Formula & Space group & Case & Functional & Result & experimental value \\
\hline
tetragonal TiIrRhIn & I-4m2 & - & HSE & D(E) averaged from about 0.2 eV below to about 0.2 eV above E$_{F}$ 0.229 states/eV per atom; Fermi-surface average of v$_{F}$ 7.940 10⁵ m/s & - \\
tetragonal Pb$_{2}$SnZnTe$_{4}$ & P4/mmm & at 2 gigapascals & vdW-DF-C09 & D(E) averaged from about 0.2 eV below to about 0.2 eV above E$_{F}$ 0.195 states/eV per atom & - \\
tetragonal Hf$_{4}$NbC$_{5}$ & I4/m & - & HISS & D(E) averaged from about 0.2 eV below to about 0.2 eV above E$_{F}$ 0.131 states/eV per atom & - \\
rhombohedral Sc$_{4}$RhCo$_{2}$Hg & R-3m & under biaxial strain of +1.2% in the (0001) plane & HSE & D(E) averaged from about 0.2 eV below to about 0.2 eV above E$_{F}$ 0.370 states/eV per atom; spin polarisation near the Fermi level 6.50 %; maximum local spin moment 1.829 Bohr magnetons & - \\
hexagonal Ni$_{3}$In$_{2}$Bi & P6/mmm & - & LDA & D(E) averaged from about 0.2 eV below to about 0.2 eV above E$_{F}$ 0.659 states/eV per atom & - \\
HfZrCo4 & F-43m & - & optB86b-vdW & D(E) averaged from about 0.2 eV below to about 0.2 eV above E$_{F}$ 1.303 states/eV per atom & - \\
WReSeS$_{3}$ & - & two-dimensional structure & GGA-PBEsol & D(E) averaged from about 0.2 eV below to about 0.2 eV above E$_{F}$ 0.443 states/eV per atom & - \\
ScAl2B6 & P6/mmm & - & r²SCAN & D(E) averaged from about 0.2 eV below to about 0.2 eV above E$_{F}$ 0.173 states/eV per atom & - \\
rhombohedral Sc$_{2}$SbS & R-3m & - & WC & D(E) averaged from about 0.2 eV below to about 0.2 eV above E$_{F}$ 0.488 states/eV per atom; Fermi-surface average of v$_{F}$ 4.557 10⁵ m/s & - \\
hexagonal HgGaSSe & P6$_{3}$mc & cell parameters taken from InGaSSe & rev-vdW-DF2 & D(E) averaged from about 0.2 eV below to about 0.2 eV above E$_{F}$ 0.620 states/eV per atom & - \\
γ′-trinickel aluminide & - & - & BEEF-vdW & D(E) averaged from about 0.2 eV below to about 0.2 eV above E$_{F}$ 0.866 states/eV per atom; Fermi-surface average of v$_{F}$ 2.448 10⁵ m/s; spin polarisation near the Fermi level -50.68 %; G$_{Hill}$ 82.27 GPa; Young's modulus E in the Hill approximation 212.9 GPa; C$_{11}$ 230.5 GPa & shear modulus = 77.3 GPa (L1_2), Young's modulus = 203.1 GPa (L1_2), C11 = 224.3 GPa (cubic, single crystal) \\
monoclinic La$_{2}$Ru$_{2}$CPb$_{2}$ & C2/m & - & HSE & D(E) averaged from about 0.2 eV below to about 0.2 eV above E$_{F}$ 0.392 states/eV per atom & - \\
Nb2ZrSeTe5 & P3m1 & -2.4% biaxial strain in the (0001) plane & HSE06+D3(BJ) & D(E) averaged from about 0.2 eV below to about 0.2 eV above E$_{F}$ 0.447 states/eV per atom & - \\
hexagonal niobium monotelluride (NbTe) & P6$_{3}$/mmc & biaxially strained by +2% in the (11-20) plane, cell otherwise fixed & TPSS & D(E) averaged from about 0.2 eV below to about 0.2 eV above E$_{F}$ 0.527 states/eV per atom; Fermi-surface average of v$_{F}$ 3.639 10⁵ m/s & - \\
hexagonal Pd$_{2}$AgCu$_{2}$In & P-6m2 & at 12 gigapascals & MS1 & D(E) averaged from about 0.2 eV below to about 0.2 eV above E$_{F}$ 0.347 states/eV per atom & - \\
monoclinic Zr$_{2}$NiGeSi & C2/m & under biaxial strain of +2.4% in the (001) plane & HSE & D(E) averaged from about 0.2 eV below to about 0.2 eV above E$_{F}$ 0.370 states/eV per atom; elastic strain energy 15.45 meV atom⁻¹; avg. in-plane stress (+ = tension) 6.287 GPa & - \\
Y2Ni4AlGe3 & P-4m2 & +1.5% uniaxial strain along [100] & HISS & D(E) averaged from about 0.2 eV below to about 0.2 eV above E$_{F}$ 0.415 states/eV per atom & - \\
cubic RhCoAl$_{2}$ & Fm-3m & - & LDA & D(E) averaged from about 0.2 eV below to about 0.2 eV above E$_{F}$ 0.381 states/eV per atom; Fermi-surface average of v$_{F}$ 3.971 10⁵ m/s & - \\
monoclinic Fe$_{3}$Pt$_{5}$CoNi & Pm & - & TM & D(E) averaged from about 0.2 eV below to about 0.2 eV above E$_{F}$ 0.702 states/eV per atom; spin polarisation near the Fermi level -46.46 %; maximum local spin moment 3.060 Bohr magnetons & - \\
tetragonal Ta$_{8}$Pb & I4/mmm & - & AM05 & D(E) averaged from about 0.2 eV below to about 0.2 eV above E$_{F}$ 1.028 states/eV per atom & - \\
trigonal Mo$_{3}$RhPt$_{2}$ & P3m1 & - & rMS-RPBEl & D(E) averaged from about 0.2 eV below to about 0.2 eV above E$_{F}$ 0.946 states/eV per atom & - \\
rhombohedral Ir$_{2}$Cu$_{5}$ & R-3m & cell parameters taken from Co$_{2}$Cu$_{5}$ & optPBE-vdW & D(E) averaged from about 0.2 eV below to about 0.2 eV above E$_{F}$ 0.510 states/eV per atom & - \\
MoAu2 & Immm & on the lattice of MoPd2 & r²SCAN+D3(BJ) & D(E) averaged from about 0.2 eV below to about 0.2 eV above E$_{F}$ 0.983 states/eV per atom; Fermi-surface average of v$_{F}$ 3.496 10⁵ m/s & - \\
orthorhombic ScHfAu$_{4}$Si$_{2}$ & Amm2 & under biaxial strain of -2.4% in the (001) plane & GGA-PBEsol & D(E) averaged from about 0.2 eV below to about 0.2 eV above E$_{F}$ 0.283 states/eV per atom; elastic strain energy 16.46 meV atom⁻¹; avg. in-plane stress (+ = tension) -6.459 GPa & - \\
hexagonal La$_{3}$PdGa$_{5}$ & P-62m & - & r²SCAN & D(E) averaged from about 0.2 eV below to about 0.2 eV above E$_{F}$ 0.503 states/eV per atom & - \\
Ti4Mn3Ru & Pmmm & - & GGA-PBEsol & D(E) averaged from about 0.2 eV below to about 0.2 eV above E$_{F}$ 0.917 states/eV per atom; spin polarisation near the Fermi level -38.81 %; maximum local spin moment 0.786 Bohr magnetons & - \\
orthorhombic SrCd$_{2}$Pt & Cmcm & - & LDA & D(E) averaged from about 0.2 eV below to about 0.2 eV above E$_{F}$ 0.473 states/eV per atom & - \\
orthorhombic Co$_{2}$PtNi & Pmma & at 2 gigapascals & r²SCAN & D(E) averaged from about 0.2 eV below to about 0.2 eV above E$_{F}$ 0.790 states/eV per atom; spin polarisation near the Fermi level -61.80 %; maximum local spin moment 1.964 Bohr magnetons & - \\
rhombohedral Mn$_{4}$GaGe$_{3}$ & R3 & - & r²SCAN & D(E) averaged from about 0.2 eV below to about 0.2 eV above E$_{F}$ 0.564 states/eV per atom; spin polarisation near the Fermi level -37.75 %; maximum local spin moment 2.901 Bohr magnetons & - \\
TiFe4Ir & F-43m & spins up-up-down-down & TM & D(E) averaged from about 0.2 eV below to about 0.2 eV above E$_{F}$ 1.227 states/eV per atom; maximum local spin moment 1.646 Bohr magnetons; energy relative to the FM-initialized state 161.4 meV per Fe atom & - \\
cubic ZrRuOsAl & F-43m & - & TM & D(E) averaged from about 0.2 eV below to about 0.2 eV above E$_{F}$ 0.856 states/eV per atom; Fermi-surface average of v$_{F}$ 3.709 10⁵ m/s & - \\
ZrNbNi2Si4 & P4mm & - & BLYP & D(E) averaged from about 0.2 eV below to about 0.2 eV above E$_{F}$ 0.701 states/eV per atom & - \\